Computed values

Cu substituting for Al at the Σ5 (210)[001] symmetric tilt grain boundary in L12 Al3Sc, 0.89 solute atoms per nm² by RPBE (remark: not checked against measurements) => segregation energy at the most favourable site relative to the corresponding bulk Al3Sc site, negative if bound -0.51 eV